Q: What does DFT (PBEsol) give for Cd substituting for Ga (Cd_Ga) in cubic Ga₄Sb₃P in No. 215 (on 1 of 16 sublattice sites)?
A: The DOS within ~0.4 eV of EF is 0.195 states/eV per atom.

Task: estimate the DFT (r2SCAN) result for Al substituting for Zn (Al_Zn) in trigonal CaZn₂Sb₂ in No. 164 (on 1 of 12 sublattice sites).
Answer: DOS within ~0.4 eV of EF 0.123 states/eV per atom

Task: estimate the DFT (LDA) result for NbWS2Se2 in P-6m2 (remark: doubtful).
Answer: DOS within ~0.4 eV of EF 0.400 states/eV per atom

Task: estimate the PBE+D3(BJ) result for As substituting for S (site 1 of 7) in Ta2Mo2S7Te in Cm (14.3% As).
Answer: DOS within ~0.4 eV of EF 0.489 states/eV per atom

Task: estimate the DFT (r2SCAN) result for Nb substituting for Sn (Nb_Sn) in hexagonal SnSiGe₂ in No. 186 (doped with 12.5% niobium, biaxially strained by +0.8% in the ordered crystal's own (0001) plane).
Answer: DOS within ~0.4 eV of EF 0.154 states/eV per atom

Task: estimate the DFT (PBEsol) result for a neutral Zr-on-Ti antisite defect (Zr_Ti) (site 1 of 2) in monoclinic ZrTi₃Mo₄Si₈ in No. 5 (32-site supercell).
Answer: DOS within ~0.4 eV of EF 0.602 states/eV per atom

Q: What does DFT (r2SCAN) give for a 2D form of TaNb₃C₂S₄?
A: The DOS within ~0.4 eV of EF is 0.278 states/eV per atom and the alloy formation energy referenced to the corresponding Nb₂CS₂ and Ta₂CS₂ sheets is -2.641 meV/atom.

Q: What does WC give for tetragonal Ge₃Sn in No. 115?
A: The DOS within ~0.4 eV of EF is 0.083 states/eV per atom.

Task: estimate the DFT (r2SCAN) result for WMo2VS6O2 in Cm.
Answer: DOS within ~0.4 eV of EF 0.155 states/eV per atom

Q: What does optB88-vdW give for CoNiGe4 in R-3m?
A: The DOS within ~0.4 eV of EF is 0.374 states/eV per atom.

Q: What does AM05 give for Pt substituting for Pd (Pt_Pd) in orthorhombic Fe₃CoPdNi in No. 38 (25% Pt doping)?
A: The DOS within ~0.4 eV of EF is 0.970 states/eV per atom, the degree of spin polarisation around EF is -53.90 %, the total spin magnetic moment of the cell is 42.43 μB and the highest spin magnetic moment among all atomic sites is 2.803 μB.

Q: What does DFT (PBEsol) give for triclinic Hf₃TiC₄ in No. 2?
A: The DOS within ~0.4 eV of EF is 0.154 states/eV per atom.